Calculated properties

When α-quartz SiO2(0001) slab with 9.7 F per nm² and 0.7 adsorbed HF per nm² (cell area 1.44 nm²) is calculated with r2SCAN+rVV10 (remark: a rebuilt layer, which a real surface needn't reach), the number of back bonds broken in the simulation cell is 1.
We ran r2SCAN+rVV10 on 4H-SiC(11-20) with 18.6 F per nm² adsorbed onto the initially bare surface (cell area 1.07 nm²) (remark: a rebuilt layer, which a real surface needn't reach) and found that its number of back bonds broken in the simulation cell is 16.
When hydroxylated m-ZrO2(001) [7.5 bridging OH nm⁻², 1.9 OH nm⁻² → Br] (cell area 1.07 nm²) is calculated with r2SCAN+rVV10, the number of back bonds broken in the simulation cell is 0.
We ran r2SCAN+rVV10 on initially bare Si(111), with adatoms and rest atoms (2×2), after adsorbing 2.0 HF per nm² (1.53 nm² cell) (remark: a rebuilt layer, which a real surface needn't reach) and found that its number of back bonds broken in the simulation cell is 6.
We ran r2SCAN+rVV10 on the (0001) surface of GaN, three quarters of its topmost gallium atoms capped by NH2 and the remainder by NH3, after exchanging 1.0 NH2 per square nanometer for bromine (cell area 1.05 nm²) (remark: the polar slab has an unscreened field) and found that its number of back bonds broken in the simulation cell is 0.
When tetragonal SrTiO3(001) in a reconstructed, hydroxylated SrO-terminated form with OH shared between two Sr and lattice OH, after adsorption of 6.6 HF nm⁻² (cell area 1.21 nm²) is calculated with r2SCAN+rVV10 (remark: a rebuilt layer, which a real surface needn't reach), the number of back bonds broken in the simulation cell is 6.